Computed values

Calculations on Al<sub>4</sub>Ni<sub>2</sub>CoPt (P4mm) with revPBE (remark: doubtful: it includes the strain energy of another functional's geometry) yield a mixing energy relative to PtNi<sub>3</sub>Al<sub>4</sub> and PtCo<sub>3</sub>Al<sub>4</sub> in the P4/mmm structure of -0.159 meV atom⁻¹.